Formula; Space group; Method; Result
Sr3Ag2S4; R-3m; HSE; calculated band-gap energy 2.69 eV
Li3MgBeAl7Sb4Te8; P1; r2SCAN+rVV10; volume per atom 29.1 Å3/atom